| crystal | symmetry | system | method | remark | result |
|---|---|---|---|---|---|
| melt-quenched amorphous InGaZnO<sub>4</sub> (quench rate 3 K/ps) | - | O atom (neighbours Ga at 1.84 Å (which has 4 O), Zn at 1.99 Å (4 O), Zn at 2.05 Å (4 O), Zn at 2.10 Å (4 O)), defect-free, quenched sample 3, 1 eV broadening, energy scale calibrated to ZnO's measured peak | r²SCAN with a full core hole | such values missed their lab check; a learned potential made the glass | onset of the O K-edge absorption (where the cross-section reaches 0.25 Mb) 532.76 eV; centroid of the O K-edge absorption (over 528 to 548 eV) 538.54 eV; peak energy of the O K-edge absorption (1st of 3 peaks) 534.9 eV; peak energy of the O K-edge absorption (2nd of 3 peaks) 536.9 eV; peak energy of the O K-edge absorption (3rd of 3 peaks) 542.7 eV |
| gaseous iBu | - | name: isobutyl radical | B2GP-PLYP-D3(BJ)//ωB97X-D3(BJ) | not checked against measurements | vertical ionization energy 8.25 eV; adiabatic ionization energy (the cation is rearranged) 6.46 eV; anion vertical detachment energy 0.39 eV |
| the aqueous reaction HF + Sn(OH)3(OGa(OH)2(H2O)) → GaF(OH)2(H2O) + Sn(OH)4 | - | undissociated molecules at 1 mol/L in pure water, no explicit solvent | ωB97M-V/C-PCM//B3LYP-D4 | checked against only a few measurements | Gibbs energy of reaction at 25 °C -36.1 kJ/mol |
| gas-phase reaction AsOF<sub>3</sub>⁻ → AsOF<sub>2</sub>⁻ + F | - | - | ωB97M-V//ωB97X-D3(BJ) | not checked against measurements | dissociation energy at 0 K 2.33 eV |
| adsorbate-free cubic-phase TaN(100) with structural distortion | - | surface Ta atom (bonded to 5 N, and to N of the adsorbate; 0.5 Å below the adsorbate-free surface's top heavy atom) beside reacted SiMe3(NMe2) (split into C3H9Si (on N) and C2H6N (on Ta)), coverage 0.65 per nm² | RPBE ΔSCF on r²SCAN+rVV10 geometries | its lab check passed, but had no case like this; the thin slab distorts; the surface is metastable, as it has a lower form; the slab is probably too thin, so it may be 0.4 eV off; its calibration, in a metal, may not carry over; other products may be lower | core-level Ta 4f7/2 binding energy (from the Fermi level, calibrated to one measured line) 23.72 eV |
| Σ21 (4-21)[11-2] symmetric tilt grain boundary in rock-salt TiN | - | - | RPBE | not checked against measurements | grain boundary energy 2.020 J/m² |
| gas-phase reaction BMe2(acac) → BMe(acac) + Me | - | acac: acetylacetonato | a collision-limit estimate on CCSD(T)//PBE0-D3(BJ) | not checked against measurements | log10 of an upper bound on the high-pressure rate constant in s⁻¹ (200 °C) -5.7; log10 of an upper bound on the high-pressure rate constant in s⁻¹ (300 °C) -1.5; log10 of an upper bound on the high-pressure rate constant in s⁻¹ (400 °C) 1.5 |
| gas-phase dissociative ionization e⁻ + ScH(NHMe)2 → ScH(NHMe) + NHMe⁺ (rearranged) + 2 e⁻ | - | - | CCSD(T)//ωB97X-D3(BJ) | not checked against measurements | thermochemical threshold energy at 0 K 10.20 eV |
| amorphous In-Ga-Zn oxide (In:Ga:Zn = 1:3:2) | - | O atom (neighbours Ga at 1.80 Å (which has 4 O), Ga at 1.83 Å (4 O), Ga at 2.34 Å (5 O); 2.99 Å from the defect) at an O vacancy (charge +2; the missing O was bonded to 1 Ga and 2 Zn; nearest metals Zn at 2.4 Å, Zn at 2.6 Å, Ga at 2.8 Å, Ga at 3.4 Å and Ga at 3.4 Å), 1 eV broadening, energy scale calibrated to ZnO's measured peak | r²SCAN with half a core hole | not checked against measurements; a learned potential made the glass | peak cross-section of the O K-edge absorption (1st of 4 peaks) 0.85 Mb; peak cross-section of the O K-edge absorption (2nd of 4 peaks) 0.96 Mb; peak cross-section of the O K-edge absorption (3rd of 4 peaks) 0.96 Mb; peak cross-section of the O K-edge absorption (4th of 4 peaks) 0.49 Mb |
| H⁺-consuming complexation of aqueous [Ti(OH)<sub>4</sub>(H<sub>2</sub>O)<sub>2</sub>] by HSO<sub>4</sub>⁻ yielding [TiO(SO<sub>4</sub>)(H<sub>2</sub>O)<sub>4</sub>] and H<sub>2</sub>O | - | ligand, in any protonation state: sulfate | PBE0-D3(BJ)/SMD//B3LYP-D4 with no outer waters and a literature proton hydration energy | not checked against measurements, and ωB97M-V/SMD's mean absolute error on binding constants is 8.1 log units | log10 of the equilibrium constant at 25 °C 8.8 |
| β-Si<sub>3</sub>N<sub>4</sub>(0001) with 6.0 OH/nm² and 6.0 NH/nm² | - | reaction O-H* + SiMe2(NMe2)2 → O-SiMe2(NMe2)* + HNMe2 (SiMe2(NMe2)2 = bis(dimethylamino)dimethylsilane), 1.50 nm² cell | ωB97M-V//r²SCAN+rVV10 | not checked against measurements; the slab has a lower form | reaction energy (from the separated reactants to the adsorbed products) -1.96 eV; reaction energy (from the separated reactants to the separated products) -1.18 eV; desorption energy of the gaseous product 0.78 eV |
| single Ga dopant replacing a host atom 1.4 Å under the Mo(100) surface | - | - | rev-vdW-DF2 | this method missed its lab check on pure metals | substitution energy (Ga taken from gaseous GaH3 minus 3/2 H2, Mo returned to solid Mo) -1.12 eV |
| diamond (carbon) | - | substitutional Hf (HfC), net spin 1 μB at charge +1 and 0 μB at charge 0 | HISS | such barriers missed their lab check, and real ones can be far lower | Marcus capture barrier (hole capture at charge 0) 0.15 eV |
| 4H-silicon carbide | - | substitutional Pd impurity at the Si site (PdSi), 4H polytype, hexagonal (h) Si site, charge -1, 3 unpaired electrons, no free-carrier scattering, 1e20 defects/cm³ | r²SCAN + T-matrix and Boltzmann transport | this method missed its lab check on dopants that give free carriers; the defect's scattering is probably a little low; leaves out scattering by the defect's spin or reorientation | mean phonon-defect scattering rate (2 THz) 1.2 ns⁻¹; mean phonon-defect scattering rate (3 THz) 21 ns⁻¹; mean phonon-defect scattering rate (4 THz) 730 ns⁻¹; mean phonon-defect scattering rate (6 THz) 59 ns⁻¹; mean phonon-defect scattering rate (8 THz) 73 ns⁻¹; mean phonon-defect scattering rate (12 THz) 98 ns⁻¹ |
| [SnF<sub>6</sub>]²⁻(aq) | - | octahedral, singlet | B3LYP-D4/C-PCM with no outer waters | - | zero-point energy 27.9 kJ/mol; harmonic wavenumber of the symmetric stretch of the bonds to Sn 528 cm-1; coordination number of Sn 6 |
| In-doped ZnO (P63mc, 6.25% of Zn sites substituted, 2.6×10²¹ cm⁻³) | - | periodic array of neutral dopants, at the undoped r2SCAN lattice, no spin-orbit coupling | HSE06 on r²SCAN geometries | this method missed its lab check | calculated change in the band gap (undoped host with as many electrons in jellium) -0.273 eV; rise of the absorption edge (undoped host with as many electrons in jellium) 1.819 eV; optical effective mass (undoped host with as many electrons in jellium) 0.531 m_e; unscreened plasma energy (undoped host with as many electrons in jellium) 2.62 eV |
| reaction Ti(CH3)2Cp2(g) + 7 AlH3(N(CH3)3)(g) → Al3Ti(s) + 2 AlCp(g) + 2 AlH2(CH3)(g) + 7 N(CH3)3(g) + 17/2 H2(g) | - | - | r²SCAN+rVV10//rev-vdW-DF2 | this method missed its lab check, putting depositions too far uphill | electronic reaction energy 4.71 eV; reaction free energy with each gas at 1 bar (200 °C) -3.19 eV; reaction free energy with each gas at 1 bar (300 °C) -4.70 eV; reaction free energy with each gas at 1 bar (400 °C) -6.21 eV |
| the gas-phase dissociation GeF4(SMe2) → GeF4 + Me2S | - | - | B2GP-PLYP-D3(BJ)//ωB97X-D3(BJ) | not checked against measurements | bond dissociation energy at 0 K 0.47 eV |
| organosilicate glass (SiCOH) with one methyl group to three Si (modelled as Si30C10O55H30) | - | reaction Si-O + NH3 → Si-NH2 + H-O of one molecule with one Si-O bond, at one 1.61 Å bond picked as typical, with the attacked Si bonded to 4 O, and the leaving O to 2 Si at an angle of 132° to the bond | r²SCAN+rVV10 | not checked against measurements; the glass is a bond-switching model | energy of the molecule beside the bond before it reacts (relative to the free gas and the empty glass) -0.36 eV |
| V_O defect in the interface region of a-SiO<sub>2</sub> on a-InGaZnO<sub>4</sub>, interface model 2 | - | 0.5 Å into the amorphous InGaZnO4 from interface 2, total charge +2, reaction: H in the O vacancy + H on a nearby anion → the vacancy + H2 | r²SCAN + transition-state theory with a kT/h prefactor | one path at one site in one model; an end point may not be fully relaxed; more than one step, with one saddle converged; not checked against measurements | log10 of the zero-point-corrected forward rate per second (at 125 °C) -12.6; log10 of the zero-point-corrected forward rate per second (at 400 °C) -2.0; log10 of the zero-point-corrected reverse rate per second (at 125 °C) -16.3; log10 of the zero-point-corrected reverse rate per second (at 400 °C) -4.1 |
| gaseous GaF3(NH2Me) | - | - | PBE0-D3(BJ) | - | dipole moment 6.72 D; HOMO energy -10.06 eV; calculated HOMO-LUMO gap 8.98 eV; zero-point energy 195.7 kJ/mol; standard entropy at 298 K 386 J/(mol K); harmonic wavenumber of the strongest infrared band 693 cm-1 |
| boron nitride | F-43m | substitutional Si on the N site at the (111) intrinsic stacking fault, charge -1 | HSE06 on r²SCAN geometries | not checked against measurements | segregation energy (on the site nearest the fault plane, negative if bound, from the side of the polar fault on which the guest's energy is lower) -0.176 eV |
| strontium-substituted ZrO<sub>2</sub> in the ferroelectric o-phase (Pca21) with a cation doping level of 6.25%, a compensating vacancy concentration of 3.12% of O sites and sequential dopant filling of adjacent (001) cation layers | - | stress-free, Zr30Sr2O62 cell, single domain, axis 1 the long one and 3 along the polarization as counted from fluorite | hybrid DFT (HSE06) | not checked against measurements | elastic constant C11 327 GPa; elastic constant C22 365 GPa; elastic constant C33 375 GPa; elastic constant C23 126 GPa; elastic constant C13 103 GPa; elastic constant C12 130 GPa |
| an isolated pair of neutral H and In atoms | - | lowest electronic state found | scalar-relativistic r²SCAN | - | highest occupied orbital energy (1.2 Å apart) -4.34 eV; highest occupied orbital energy (1.3 Å apart) -4.49 eV; highest occupied orbital energy (1.4 Å apart) -4.62 eV |
| unsupported (100) thin film of β-phase (C2/m) Ga<sub>2</sub>O<sub>3</sub> with a thickness of 6 cation layers | - | indexed on a 12.2 × 3.0 × 5.8 Å cell, 2×1 cell, with 1 × (3 O replaced by 2 N) on each face per 35 Å² cell | r²SCAN+rVV10 | the same calculation in HSE06 missed its lab check; the k-mesh can miss a band edge | ionisation energy (from the bulk band edge, mean of both faces) 8.08 eV |
| gas-phase dissociative ionization e⁻ + SnMeEt → SnMe⁺ + C2H5 + 2 e⁻ | - | - | ωB97M-V//ωB97X-D3(BJ) | not checked against measurements | thermochemical threshold energy at 0 K 8.88 eV |
| Gd:Hf<sub>0.5</sub>Zr<sub>0.5</sub>O<sub>2</sub> in the antipolar Pbca phase, 6.25 cation% Gd, with compensating V_O on 1.56% of O sites | - | clamped to the polar phase's (111) plane at -1% biaxial strain, in its own lowest orientation, one quasi-random Hf15Zr15Gd2O63 cell | r²SCAN+rVV10 | - | effective coordination number of Gd 6.4; mean bond length of Gd 2.281 Å; effective coordination number of Hf 6.8; mean bond length of Hf 2.127 Å; effective coordination number of Zr 6.7; mean bond length of Zr 2.139 Å |
| the gas-phase dissociative ionization e⁻ + AuMe(NH3) → AuMe + NH3⁺ + 2 e⁻ | - | - | r²SCAN-D4//ωB97X-D3(BJ) | not checked against measurements | thermochemical threshold energy at 0 K 11.20 eV |
| Hf-substituted perovskite SrTiO<sub>3</sub> (1 Hf on Ti sites per 4 formula units) | - | (001) film clamped to the lattice of SrRuO3, space group P4 | r²SCAN+rVV10 | not checked against measurements; functionals give different space groups; for one orientation of the dopants | strain energy relative to the stress-free cell 1.3 meV per formula unit; mean in-plane stress (positive if tensile) -1.1 GPa; imposed biaxial strain (positive if tensile) -0.91 % |
| interstitial H in amorphous In-Zn oxide (In:Zn = 2:1) | - | mean over samples | DD-PBE0 + transition-state theory with r²SCAN prefactors | a learned potential made the glass; the activation energy is too high, to judge by measurements | activation energy of the defect's diffusivity (charge +1, 100 to 400 °C) 1.30 eV |
| the reaction Rh(acac)* → Rh* + acac* on Rh(211) | - | acac: acetylacetonate | RPBE//rev-vdW-DF2 | this method puts whole depositions too far uphill | reaction energy (each species adsorbed separately) -0.06 eV |
| a-SiO<sub>2</sub> (4.1 OH/nm²) bearing O-MoO<sub>2</sub>Br* from O-H* + MoO<sub>2</sub>Br<sub>2</sub> → O-MoO<sub>2</sub>Br* + HBr | - | H2 adsorbed, 1.45 nm² cell | r²SCAN+rVV10 | not checked against measurements; one patch of a glass that a learned potential made; the slab has a lower form | molecular adsorption energy (negative if bound) -0.13 eV |